{"formula": "Y2Co3ZnGe4", "sg": "P-4m2", "xc": "PBEsol+DMFT", "largest local d moment surviving at long times in the paramagnet [Bohr magnetons]": 0.669, "largest instantaneous d-shell magnetic moment [Bohr magnetons]": 1.536}
{"formula": "InScSe2(11-20) surface", "sg": "#160", "case": "film 3.8 angstroms in thickness", "xc": "DFT-PBEsol", "theoretical E_gap [eV]": 1.69}
{"formula": "AlMn6Sn5Zr", "sg": "#187", "xc": "AM05", "highest spin moment of any atom [Bohr magnetons]": 2.175}
{"formula": "C2Cr3", "sg": "#167", "xc": "PBEsol+SOC", "near-Fermi-level density of states (DOS, window half-width ≈ 0.2 eV) [states/eV per atom]": 1.158}
{"formula": "W2MoAl", "sg": "P42/mmc", "case": "Cd substituting for Al, 1 in 8", "xc": "DFT-PBEsol", "ΔE_sub [eV]": 2.23}
{"formula": "Nb4Se10W", "sg": "#8", "case": "neutral missing niobium atom (site 4 of 4), 45-site supercell", "xc": "r2SCAN+rVV10", "near-Fermi-level density of states (DOS, window half-width ≈ 0.4 eV) [states/eV per atom]": 0.573}
{"formula": "CuInO3", "sg": "R3m", "case": "(11-20) surface, 6.8 Å film", "xc": "DFT-r2SCAN", "average nearest-neighbor distance [Å]": 1.900, "height difference between the highest and lowest nuclei in the film [Å]": 5.199, "minimum distance between any two atoms [Å]": 1.825}
{"formula": "Fe2CoNi3", "sg": "Cmmm", "xc": "r2SCAN+rVV10", "atomic volume [Å3/atom]": 10.9}
{"formula": "Hf4PSi(101) surface", "sg": "#124", "case": "film 6.0 angstroms in thickness", "xc": "DFT-r2SCAN", "γ_surf [J/m^2]": 2.18}
{"formula": "AsMnOSc", "sg": "#129", "case": "scandium-site hafnium, 1 out of 8", "xc": "DFT (LDA)", "remark": "doubtful", "total spin magnetic moment of the cell [Bohr magnetons]": 11.61}
{"formula": "Au3InSc4", "sg": "#166", "xc": "r2SCAN+SOC", "near-Fermi-level density of states (DOS, window half-width ≈ 0.2 eV) [states/eV per atom]": 0.656}
{"formula": "Ir4Mn", "sg": "#87", "xc": "DFT-PBEsol", "remark": "not the ground state", "aggregate shear-wave velocity V_S [km s⁻¹]": 3.212, "Debye temperature from elastic wave velocities [K]": 444.3}